Calculations on ScMgZnSn [Pmmm, #47] with r²SCAN yield a stiffness coefficient c44 of 54.2 GPa, a stiffness coefficient c55 of 54.9 GPa and a stiffness coefficient c66 of 59.4 GPa.